Simulation summary

At the harmonic transition-state theory on optB88-vdW//rev-vdW-DF2 level, the reaction MoCpCl* → Mo(Cp)* + Cl* on Mo(110) (remark: the same calculation in rev-vdW-DF2 missed its lab check on barriers) shows a log10(kf/s⁻¹) at 200 °C of 8.9, a log10(kf/s⁻¹) at 300 °C of 9.6, a log10(kf/s⁻¹) at 400 °C of 10.1 and a log10 of the reverse rate constant in s⁻¹ at 300 °C, per site at unit coverages of 10.4. According to transition-state theory on rev-vdW-DF2//r2SCAN+rVV10 (no better than guessing on published processes), the initial uptake of HfCl4 after the inhibitor acetic acid (100 Pa; a layer with a one-molecule gap in each cell wherever it stays) on bare W(110) vs. a-SiO₂ (4.1 OH/nm²) (precursor at 10 Pa) (remark: this method missed its lab check on sticking probabilities; first steps on ideal surfaces, not a film's selectivity; one patch of a glass that a learned potential made; the limits are for a further step that takes 1 s or no time; the slab has a lower form; this approach missed its lab check on selectivity; uptake on SiO2 may be too low; uptake on W(110) may be too low) has a lower bound on the base-10 logarithm of the uptake rate on W(110) relative to SiO₂ at 150 °C of -26.9 and an upper end of the range of log10(rate on W(110) / rate on SiO₂) for uptake at 150 °C of -17.3. At the r2SCAN-D4//ωB97X-D3(BJ) level, gaseous ReCl3⁺ (quartet, cation of: rhenium trichloride) (remark: the doublet is spin-contaminated, so the true gap may differ much) shows an Eel(doublet) − Eel(quartet) of 0.41 eV. According to r2SCAN+rVV10//rev-vdW-DF2, CNH₂ on a C54 TiSi₂(131) surface terminated by both Si and Ti atoms (indexed with a < b < c) (remark: the same calculation in rev-vdW-DF2 missed its lab check) has a formation energy taking CH₄(g), NH₃(g) and H₂(g) as reference states of 0.98 eV. According to transition-state theory on rev-vdW-DF2//r2SCAN+rVV10, the reaction O-H* + Ru(C6H6)(chd) → O-Ru(C6H6)(chd·H)* (Ru(C6H6)(chd) = (benzene)(1,3-cyclohexadiene)ruthenium) at a full inhibitor layer of acetic acid (bound by AcOH + OH* → C2H3O2* + H2O; 0.7 per nm²) on methylated amorphous SiO₂ with 2.8 Si-CH₃/nm² and 1.4 OH/nm² (model of SiOCH) (1.45 nm² cell, gas at 10 Pa) (remark: not checked against measurements; a spectator ligand has slipped on or left its metal; from a constrained structure, not a true saddle; one patch of a glass that a learned potential made; the product can fall back, so it assumes a further step that takes 1 s; the slab may have a lower form; with estimated vibrations) has a log₁₀ of the net reaction rate per surface site (s⁻¹) at 150 °C, side reactions ignored of -25.9, a log₁₀ of the net reaction rate per surface site (s⁻¹) at 250 °C, side reactions ignored of -24.0 and a log₁₀ of the net reaction rate per surface site (s⁻¹) at 350 °C, side reactions ignored of -22.6. According to ωB97M-V//ωB97X-D3(BJ), the Cl⁻ + IrO₂ dissociation channel of isolated IrO₂Cl⁻ (remark: not checked against measurements) has a reaction energy for dissociation at 0 K of 2.51 eV. At the r2SCAN level, hexagonal aluminum nitride (P6₃mc) (wurtzite structure, in compression along [2-1-10], other stresses relaxed) shows an E (small strain) of 351 GPa. At the ωB97M-V//ωB97X-D3(BJ) level, the gas-phase dissociative electron attachment e⁻ + CrO(OH) → CrO⁻ + OH (remark: not checked against measurements; a ground state's spin is unsure) shows a thermochemical threshold at 0 K of 3.36 eV. At the HSE06 level, wurtzite AlN with Ca on 16.7% of the cation sites and Sn on 16.7% of the cation sites (stress-free, one quasi-random Al32Ca8Sn8N48 cell) shows a longitudinal wave velocity along the c axis at constant electric displacement of 8.43 km/s. At the r2SCAN+rVV10 level, SrTiO₃ (perovskite, 4 f.u. cell, 1 Hf in place of Ti) ((110) film at +2% biaxial strain, space group P1) (remark: not checked against measurements; for one orientation of the dopants) shows a VBM O fraction of 0.98, a Ti contribution to the conduction band minimum of 0.90 and an O contribution to the conduction band minimum of 0.08. At the r2SCAN+rVV10 level, pseudomorphic Ni/Nb(110) (3 monolayers) shows a WF of 4.42 eV, a shortest distance between the first layer and substrate Nb atoms of 2.51 Å, a net atomic charge from Bader analysis, per first-layer atom of -0.41 e, a top-layer spin magnetic moment per atom (Hirshfeld, absolute value) of 0.85 Bohr magnetons and a d-band center of the topmost atomic layer (EF = 0) of -1.46 eV. At the LAK on r2SCAN geometries level, an H atom (neighbours Ga at 1.65 Å (which has 3 O), In at 1.88 Å (4 O); nearest O at 2.72 and 2.77 Å) at an O vacancy holding two H (charge +1; as two H on metals; the missing O was bonded to 2 In and 1 Ga; nearest metals Ga at 1.7 Å, In at 2.1 Å, Zn at 3.1 Å, In at 3.3 Å and Zn at 3.3 Å) in amorphous In-Ga-Zn-O (In:Ga:Zn = 5:1:6) (remark: a learned potential made the glass; the structure isn't a minimum in HSE06; this form is never the stable one in HSE06) shows a ¹H Fermi contact hyperfine coupling of 1.5 MHz, an A_min(¹H) (hyperfine principal value of smallest magnitude) of -0.2 MHz, a ¹H hyperfine coupling tensor principal component (intermediate in magnitude) of -1.1 MHz and a ¹H hyperfine coupling tensor principal component (largest in magnitude) of 5.9 MHz. According to transition-state theory on optB88-vdW//r2SCAN+rVV10, the reaction [C2F3O2]* + MoO2Cl2 → Cl* + [C2F3O2]MoO2Cl at a full inhibitor layer of CF3COOH (bound by CF3COOH + NH2* → C2O2F3* + NH3; 3.4 per nm²), less one molecule per cell, on amorphous Si₃N₄ surface with 4.3 NH₂ nm⁻² and 4.3 NH nm⁻² (1.16 nm² cell, gas at 10 Pa) (remark: not checked against measurements; its edge-sharing tetrahedra may be unusually reactive; one patch of a glass that a learned potential made; the slab has a lower form; with estimated vibrations) has a log₁₀ of the net reaction rate per surface site (s⁻¹) at 250 °C, side reactions ignored of -10.2, a log₁₀ of the net reaction rate per surface site (s⁻¹) at 400 °C, side reactions ignored of -8.1 and a log₁₀ of the net reaction rate per surface site (s⁻¹) at 550 °C, side reactions ignored of -6.8. According to B2GP-PLYP-D3(BJ)//ωB97X-D3(BJ), gaseous Os(OH)2 (name: dihydroxoosmium) (remark: not checked against measurements; includes a large, rough spin-orbit shift; a ground state's spin is unsure) has a vertical electron affinity (VEA) of 0.96 eV and an EA_adiab of 1.51 eV. According to r2SCAN with a full core hole, an O atom (neighbours Zn at 1.93 Å (which has 4 O), Zn at 1.94 Å (4 O), Zn at 1.97 Å (4 O), Zn at 1.97 Å (4 O); 2.82 Å from the defect) at an O vacancy (charge 0; the missing O was bonded to 1 In and 3 Zn; nearest metals Zn at 1.7 Å, In at 1.9 Å, Zn at 2.1 Å, Zn at 2.4 Å and Zn at 3.2 Å) in a-In-Zn-O (cation ratio In:Zn = 1:3) (remark: such values missed their lab check; a learned potential made the glass; it may ionize in a larger cell) has an O K-edge onset energy relative to that of the same atom in the defect-free cell of -0.10 eV and a change in oxygen K-edge X-ray absorption centroid energy from that of the same atom without the defect of 0.08 eV. According to ωB97X-D3(BJ), gaseous Mo(NtBu)2Cl (name: bis(tert-butylimido)chloromolybdenum) has a centre-to-ligand Mo–N distance of 1.719 Å, a R_Mo–Cl of 2.312 Å, an angle between the Mo–Cl and Mo–N bonds of 120 ° and a N–Mo–N angle of 112 °. According to r2SCAN+rVV10 on rescaled rev-vdW-DF2 geometries, Mg in place of one Si atom 1.9 Å below the Si-terminated TaSi2(10-12) surface (remark: the same calculation in rev-vdW-DF2 missed its lab check on pure metals) has a ΔE_sub (Mg from Mg(s), Si to Si(s)) of 2.08 eV and a segregation energy E_seg with respect to the same type of site at a depth of 4.2 Å (negative if this site is favoured) of 0.48 eV. According to HISS, an O vacancy with added N near the interface of monoclinic HfO2(001) on amorphous SiO2 (0.2 Å into the monoclinic HfO2 from interface 1) (remark: one site in one model; includes a wider rearrangement of the stack; not checked against measurements) has an Eb(N) at constant q = +1 (vs. free N atom, Eb > 0 means bound) of 5.61 eV. At the HSE06 level, C on Si's site next to a vacancy of Si in zinc-blende SiGe (F-43m) (an ordered alloy, net spin 1 μB at charge -1 and 0 μB at charge -2) (remark: the spin is unsure; the same atoms are lower as another defect; a lower electronic state was found; such values missed their lab check) shows a PL FWHM (0 K, electron capture, initial charge -1) of 0.10 eV and an emission linewidth at 0 K for hole capture by the -2 charge state of 0.09 eV. According to r2SCAN+rVV10, a neutral S atom on N's site in N-adatom 2×2 surface of GaN(0001), covered with H (1.05 nm² cell) (remark: this method missed its lab check; may include the trapping of the dopant's carrier; the polar slab has an unscreened field) has a segregation energy from layer 6 to layer 4, negative if favorable of -0.40 eV. At the LAK on r2SCAN geometries level, an H atom (neighbours Zn at 1.81 Å (which has 4 O), Zn at 1.97 Å (4 O), Ga at 2.03 Å (5 O); nearest O at 2.54 and 2.55 Å) at interstitial H (charge -1; as H on metal; nearest metals Zn at 1.8 Å, Zn at 2.0 Å, Ga at 2.0 Å, Ga at 2.8 Å and Zn at 3.1 Å) in a-InGaZnO₄ (cooling rate 3 K/ps) (remark: such values missed their lab check, which had only other elements; a learned potential made the glass; usually not the lowest form at this charge) shows a ²H quadrupole coupling constant C_Q of 0.031 MHz and a quadrupole asymmetry parameter η of 0.58. According to ωB97M(2)//PBE0-D3(BJ), the gas-phase reaction Rh(acac)3 + NH3 → Rh(NH2)(acac)2 + Hacac (acac: acetylacetonato) (remark: not checked against measurements; the saddle lies below the separated products; a lower saddle may have been missed; the barrier from the reactants' complex may be much higher) has a single-step enthalpy of the transition state relative to separated reactants at 298 K of 109.5 kJ mol⁻¹. According to r2SCAN+rVV10, a shorted capacitor of polar (Pca21) ZrO2 (111) between Rh(111) electrodes (6 cation planes thick, fcc Rh strained to fit the film, abrupt single-domain model, polarization counted from cubic fluorite) (remark: not checked against measurements) has an out-of-plane electric field Ez inside the film (negative if antiparallel to P) of 0.8 MV/cm. According to HSE06 + Boltzmann transport with a constant mean free path, Y2Ru3Ge5 (Ibam) (r2SCAN structure, axes c < a < b) (remark: the same calculation in r2SCAN missed its lab check; this method found a gap on its coarse mesh, which may be false; the mean Hall coefficient's sign depends on the scattering that is assumed; so anisotropic that a polycrystal's value can lie far from the mean) has a Hall carrier density at 295 K from the absolute value of the average Hall coefficient of 0.364 ×10²² cm⁻³ and a carrier Hall mobility normalised to a mean free path of 1 nm at 295 K of 2.02 cm2/V·s.